Simulation summary

We ran r2SCAN with independent particles and HSE06's gap, at 589 nm on breyite (calcium metasilicate) (gap: HSE06, wavelength: 589, thickness: 500) and found that its refractive index at 589 nm, if that lies below the direct gap is 1.67 and its birefringence at 589 nm, if that lies below the direct gap is 0.007.
When Ba5(BO3)3Br (C2221) (gap: HSE06, wavelength: 589, thickness: 500) is calculated with r2SCAN with independent particles and HSE06's gap, at 589 nm, the refractive index at 589 nm, if that lies below the direct gap is 1.78 and the birefringence at 589 nm, if that lies below the direct gap is 0.007.